crystal	space group	system	functional	result
CrSi2	I4/mmm	-	Boltzmann transport with scattering in proportion to the density of states (r2SCAN's bands fitted to HSE06's, with spin-orbit coupling)	Seebeck coefficient S at 600 K and zero doping for a scattering rate proportional to the density of states -71 μV/K; thermoelectric power for 10²⁰ electrons/cm³ at 600 K assuming a relaxation time inversely proportional to the density of states -35 μV/K; p-type Seebeck coefficient S (10²⁰ cm⁻³, 600 K, DOS-proportional scattering) -59 μV/K
HfTeS	C2/m	temperature: 600, bands: hse06	Boltzmann transport with scattering in proportion to the density of states (r2SCAN's bands fitted to HSE06's, with spin-orbit coupling)	Seebeck coefficient S at 600 K and zero doping for a scattering rate proportional to the density of states 134 μV/K
tetragonal tungsten silicide	I4/mmm, no. 139	-	Boltzmann transport with scattering in proportion to the density of states (r2SCAN's bands fitted to HSE06's, with spin-orbit coupling)	Seebeck coefficient S at 600 K and zero doping for a scattering rate proportional to the density of states 2 μV/K; thermoelectric power for 10²⁰ electrons/cm³ at 600 K assuming a relaxation time inversely proportional to the density of states 2 μV/K; p-type Seebeck coefficient S (10²⁰ cm⁻³, 600 K, DOS-proportional scattering) 1 μV/K
Sn8Ni6Co3Ti8Li3	R3m, no. 160	temperature: 600, bands: hse06	Boltzmann transport with scattering in proportion to the density of states (r2SCAN's bands fitted to HSE06's, with spin-orbit coupling)	Seebeck coefficient S at 600 K and zero doping for a scattering rate proportional to the density of states -324 μV/K
Pb5Bi4Sn2Te11Se2	P-1	temperature: 600, bands: hse06	Boltzmann transport with scattering in proportion to the density of states (r2SCAN's bands fitted to HSE06's, with spin-orbit coupling)	Seebeck coefficient S at 600 K and zero doping for a scattering rate proportional to the density of states -205 μV/K
ScTi2Co2Sb3	Pmn21	temperature: 600, bands: hse06	Boltzmann transport with scattering in proportion to the density of states (r2SCAN's bands fitted to HSE06's, with spin-orbit coupling)	Seebeck coefficient S at 600 K and zero doping for a scattering rate proportional to the density of states 217 μV/K
WB4	P63/mmc	temperature: 600, bands: hse06	Boltzmann transport with scattering in proportion to the density of states (r2SCAN's bands fitted to HSE06's, with spin-orbit coupling)	Seebeck coefficient S at 600 K and zero doping for a scattering rate proportional to the density of states -33 μV/K